| Crystal | Symmetry | System | Method | Work function [eV] | experiment |
|---|---|---|---|---|---|
| tetragonal SrNi4Sn2 (101) | #140 | NSP calculation | PBEsol | 3.74 | - |
| tetragonal LaNi2GeSb (101) | #129 | NSP calculation | r2SCAN | 3.15 | - |
| HfRhGe | Pnma | (013) surface | r2SCAN | 4.33 | - |
| Hf2TiSi2 | P4/mbm | (210) surface | PBEsol | 3.98 | - |
| LiCoN | Pmma | (001) surface | r2SCAN | 4.38 | - |
| orthorhombic Sc5Te2 (151) | #63 | - | r²SCAN+rVV10 | 3.34 | - |
| Zr6ZnGa | P4/mmm | (113) surface | r2SCAN | 3.80 | - |
| orthorhombic TmPdGa2 (112) | #63 | - | r2SCAN | 4.09 | - |
| tetragonal Nb4CuSi (112) | #124 | - | r2SCAN | 4.04 | - |
| Hf4GaP | P4/mcc | (102) surface | r²SCAN+rVV10 | 3.67 | - |
| orthorhombic MgSb2 (101) | #71 | - | r²SCAN+rVV10 | 3.98 | - |
| trigonal Sc2ZrN3 (10-12) | #164 | - | r2SCAN | 2.15 | - |
| tetragonal NbRu (001) | - | - | r2SCAN | 3.89 | - |
| NbS3-HP (10-1) | - | - | rev-vdW-DF2 | 5.20 | - |
| orthorhombic MgZr8 (041) | #63 | - | r2SCAN | 3.48 | - |
| orthorhombic ZrSi2 (021) | #63 | - | r2SCAN | 4.83 | ZrSi2 (Cmcm): work function 3.8 eV (298 K) |
| hexagonal LaNiSb (10-13) | #194 | NSP calculation | r2SCAN | 2.72 | - |
| C15b MgCu4Sn (110) | - | - | r2SCAN | 4.22 | - |
| orthorhombic Co2Si (210) | - | - | r2SCAN | 4.81 | - |
| tetragonal Ca2Eu2In2N (103) | #141 | - | r2SCAN | 2.82 | - |
| orthorhombic ScRhSb (201) | #62 | - | r2SCAN | 3.83 | - |
| tetragonal Sr2Ca2In2N (101) | #141 | - | r2SCAN | 2.50 | - |
| tetragonal Ca6Pd5 (001) | #139 | - | r2SCAN | 3.00 | - |
| orthorhombic Mg2Pd5Sn (100) | #55 | - | r2SCAN | 4.22 | - |
| orthorhombic TaPtTe5 (010) | #63 | - | r²SCAN+D4 | 4.83 | - |
| Sc4BiS2 | Cmcm | (131) surface | r2SCAN | 3.42 | - |
| tetragonal Co4Be3Ge (001) | #123 | NSP calculation | r²SCAN+rVV10 | 4.73 | - |
| lautite (CuAsS) | - | (301) face | PBEsol | 4.95 | - |
| orthorhombic Sc3RuC4 (112) | #71 | - | r²SCAN+rVV10 | 3.58 | - |
| MnFe4Ge | Cmmm | (100) surface | r2SCAN | 4.60 | - |
| tetragonal CaAl4 (112) | #139 | - | r²SCAN+rVV10 | 4.03 | - |
| orthorhombic Y2Cu2Zn (013) | #71 | - | r²SCAN+rVV10 | 3.44 | - |